Simulation summary

Formula & Space group & Case & Method & Remark & Result & experiment \\
\hline
tungsten tin platinum sulfide WSn2PtS8 & P2/m, monoclinic & - & vdW-DF2 & doubtful: it includes the strain energy of another functional's geometry & formation energy -0.4 eV/atom & - \\
Ag2PdO2 & Immm & +2% biaxial strain in the (010) plane & PET-MAD-S 1.6 (machine-learned potential) & - & energy relative to the unstrained cell 3.834 meV/atom; mean in-plane stress, positive in tension 2.196 GPa & - \\
strontium palladium bromide SrPdBr6 & R-3, rhombohedral & - & r²SCAN & - & bulk modulus 24 GPa & - \\
titanium tantalum carbide Ti3TaC3 & Cmcm, orthorhombic & (010) biaxial strain, ε = -0.8% & GFN1-xTB (tight binding) & - & energy relative to the unstrained cell 2.015 meV/atom; mean in-plane stress, positive in tension -4.007 GPa & - \\
Nb3TiSi2Sn2 & P3m1 & - & M06-SX & - & calculated band gap 0.0 eV & - \\
AlN & F-43m & at 6 GPa & LDA & - & mean electron effective mass 0.37 m_e & - \\
AgCuHgGeSe4 & Ama2, orthorhombic & - & r²SCAN & - & density of states within about 0.4 eV of the Fermi level 0.390 states/eV per atom & - \\
intermetallic HfScIr2 & P42/mmc, tetragonal & +3.6% axial strain in the [100] direction & r²SCAN & - & energy relative to the unstrained cell -6.568 meV/atom; uniaxial stress, positive in tension 1.623 GPa & - \\
scandium oxide Sc2O & I41/amd, tetragonal & - & OFR2 & - & density of states within about 0.2 eV of the Fermi level 0.660 states/eV per atom & - \\
titanium silicide TiSi & Cmmm, orthorhombic & +0.5% axial strain in the [001] direction & PBEsol & - & density of states within about 0.2 eV of the Fermi level 0.536 states/eV per atom; mean Fermi velocity 4.365 10⁵ m/s; energy relative to the unstrained cell 0.197 meV/atom; uniaxial stress, positive in tension 0.908 GPa & - \\
Mn6BSi2 & P-62m, hexagonal & NSP calculation & r²SCAN & doubtful: two programs disagree under PBEsol & reflectance at 589 nm 57.22 %; extinction coefficient at 589 nm 3.397 & - \\
GdOCl & P4/nmm, tetragonal & +3% axial strain in the [001] direction & HSE06 & - & calculated band gap 6.0 eV & - \\
magnesium tin oxide MgSn3O4 & I4mm, tetragonal & - & r²SCAN+rVV10 & doubtful: it includes the strain energy of another functional's geometry & formation energy -1.7 eV/atom & - \\
Zr2TaSb & P4/mmm & - & HSE06 & doubtful: it includes the strain energy of another functional's geometry & formation energy -0.4 eV/atom & - \\
Ir4MgZnHf2 & I4/mmm & - & PET-MAD-S 1.6 (machine-learned potential) & - & volume 16 Å³/atom & - \\
AgAlO2 & P63/mmc & +1.2% biaxial strain in the (11-20) plane & LDA & - & calculated smallest direct gap 2.455 eV & - \\
W2Ti2Se3Te5 & P3m1, trigonal & - & MACE-MPA-0 (machine-learned potential) & doubtful: it includes the strain energy of another functional's geometry & formation energy -0.5 eV/atom & - \\
barium molybdenum oxide BaMoO4 & I41/a, tetragonal & at 16 gigapascals & r²SCAN & - & lattice constant a 5.401 Å; lattice constant c 11.57 Å; density 5.850 g/cm³; mean distance to the nearest neighbour 1.895 Å; mean distance from the Ba site to its 8 nearest neighbours 2.580 Å & BaMoO4 (scheelite, I41/a) at ambient pressure: a = 5.56, c = 12.76 Å, density 4.975 g/cm³ \\
intermetallic Ni3Ir & Immm, orthorhombic & - & MACE-MPA-0 (machine-learned potential) & - & formation energy 0.1 eV/atom & - \\
Cs2CdSbH & P21/m, monoclinic & - & HSE06 & - & calculated band gap 2.0 eV & - \\
RuW3Ni2Ag2Al8 & Fmmm, orthorhombic & - & PBEsol & - & density of states within about 0.4 eV of the Fermi level 0.444 states/eV per atom; shear modulus (Hill average) 69.33 GPa; Young's modulus (Hill average) 182.5 GPa; Poisson's ratio (Hill average) 0.317; longitudinal speed of sound in a polycrystal 5.426 km/s; transverse speed of sound in a polycrystal 2.811 km/s & - \\
Hg4ZnSe2Te3 & R3m, rhombohedral & under +1.5% shear between [0001] and [1-100] & HSE06 & - & calculated band gap 0.0 eV & - \\
intermetallic Ru2PtPdNi4 & Pmm2, orthorhombic & (010) biaxial strain, ε = +1% & r²SCAN & - & longest distance from Ni to its first shell of neighbours 2.703 Å; strain normal to the (010) plane -1.212 % & - \\
LuSeH & P-6m2, hexagonal & - & HSEsol & - & onset of strong absorption (10 per μm) 3.701 eV; reflectance at 589 nm 25.07 %; refractive index at 589 nm 3.005; extinction coefficient at 589 nm 0.000; refractive index at 193 nm 2.541; extinction coefficient at 193 nm 2.483 & - \\